Y2CdGe2 (P4/mbm), Au substituting for Cd, 1 in 6 by optB88-vdW (remark: doubtful: it includes the strain energy of another functional's geometry) -> substitution energy -0.32 eV
Ti₂Ru₃Sb₂ (#160), bismuth substituting for antimony (11-fold site), 1-in-14 replacement by r²SCAN -> substitution energy 1.14 eV
V3Pd4 (Cmmm), Zn substituting for Pd (15-fold site), 1 in 16 by GGA-PBEsol -> substitution energy -0.40 eV
Pb5Se2Te3 (Fmmm), In substituting for Pb (next to 5 Se and 1 Te), 1 in 15 by SevenNet-0 (machine-learned potential) -> substitution energy 0.35 eV
Pd₂SeS₃ (#4), arsenic substituting for selenium, 1-in-4 replacement by rVV10 -> substitution energy -0.05 eV
Zn₇Se₅Te₂ (#160), chlorine substituting for selenium (site 2 of 5), 1-in-15 replacement by r2SCAN+D3(BJ)-ATM -> substitution energy 1.32 eV
Bi₃SbSe₃ (#11), magnesium substituting for bismuth (next to 1 Sb and 5 Se), 1-in-12 replacement by GGA-PBEsol -> substitution energy -0.76 eV
IrNiSi (#216), antimony substituting for silicon, 1-in-8 replacement by r2SCAN+SOC -> substitution energy 2.37 eV
SrAu₃Ag₂ (#191), copper substituting for gold, 1-in-18 replacement by PET-OMAD-S (machine-learned potential) -> substitution energy 0.37 eV
cubic TiAl₃, lead substituting for aluminum, 1-in-24 replacement by LDA (remark: doubtful: it includes the strain energy of another functional's geometry) -> substitution energy 1.88 eV
davemaoite (CaSiO₃) (#221), gadolinium substituting for calcium, 1-in-8 replacement by MACE-MPA-0 (machine-learned potential) -> substitution energy 0.20 eV
PtAg₃ (#221), copper substituting for platinum, 1-in-8 replacement by HSE -> substitution energy 0.15 eV
MnGa (#166), copper substituting for manganese (site 1 of 3), 1-in-13 replacement by r²SCAN (remark: doubtful) -> substitution energy -0.37 eV
MoPtNi₄ (#216), copper substituting for nickel, 1-in-16 replacement by r²SCAN -> substitution energy 0.33 eV
SrLaRh₂N₂ (#115), phosphorus substituting for nitrogen, 1-in-8 replacement by r²SCAN -> substitution energy 1.00 eV
IrCuAl₂ (#67), lead substituting for iridium, 1-in-8 replacement by LDA (remark: doubtful: it includes the strain energy of another functional's geometry) -> substitution energy 6.76 eV
RuN2 (Pnnm), Au substituting for Ru, 1 in 8 by PET-OMat-S (machine-learned potential) -> substitution energy 2.33 eV
In₄AlN₅ (#119), carbon substituting for nitrogen (site 3 of 3), 1-in-25 replacement by SevenNet-0 (machine-learned potential) -> substitution energy 2.83 eV
Li2PbSnS2Se2 (C2), O substituting for S, 1 in 8 by SevenNet-0 (machine-learned potential) -> substitution energy -1.36 eV
GeSiC (#8), boron substituting for carbon (site 1 of 2), 1-in-12 replacement by SevenNet-0 (machine-learned potential) (remark: doubtful: it relaxed to a cell whose proportions differ from the given one's by over 8%) -> substitution energy -1.00 eV
TiVFeCo (#216), scandium substituting for titanium, 1-in-8 replacement by PET-OMat-S (machine-learned potential) -> substitution energy 0.54 eV
Mn (#217), gallium on a lattice site (site 4 of 4), 1-in-29 replacement by r²SCAN (remark: doubtful: the cells may be in different spin or electronic states, so their differences needn't come from the stated change) -> substitution energy 0.39 eV
RbKAu₂S₂ (#38), phosphorus substituting for sulfur (6-fold site), 1-in-8 replacement by SOGGA (remark: doubtful: it relaxed to a cell whose proportions differ from the given one's by over 8%) -> substitution energy 1.69 eV
Cs₃LaI₆ (#84), strontium substituting for lanthanum, 1-in-4 replacement by GGA-PBEsol -> substitution energy 1.99 eV
W2S3Te, Bi substituting for W (next to 5 S and 1 Te) in a sheet, 1 in 12 by MACE-MPA-0 (machine-learned potential) -> substitution energy 3.39 eV
Heusler TiCo₂Al (#225), rhodium substituting for cobalt, 1-in-16 replacement by r2SCAN+rVV10 -> substitution energy -0.93 eV
InSb-I, bismuth substituting for antimony, 1-in-16 replacement by PET-OMAD-S (machine-learned potential) -> substitution energy 0.28 eV
Sr₂Rh₃Sn (#166), calcium substituting for strontium, 1-in-8 replacement by r²SCAN -> substitution energy -0.29 eV
R-phase BiFeO₃, silver substituting for bismuth, 1-in-6 replacement by HSE (remark: doubtful: it includes the strain energy of another functional's geometry) -> substitution energy 5.02 eV
ScFe₄Ga (#216), manganese substituting for iron, 1-in-16 replacement by HSE (remark: doubtful: it includes the strain energy of another functional's geometry) -> substitution energy 0.63 eV
MoAl₅ (#15), silver substituting for aluminum (next to 10 Al and 2 Mo), 1-in-30 replacement by HSE (remark: doubtful: it includes the strain energy of another functional's geometry) -> substitution energy 0.34 eV
K₄Au₇Ge₂ (#166), aluminum substituting for germanium, 1-in-4 replacement by r2SCAN+SOC (remark: doubtful: it includes the strain energy of another functional's geometry) -> substitution energy -0.14 eV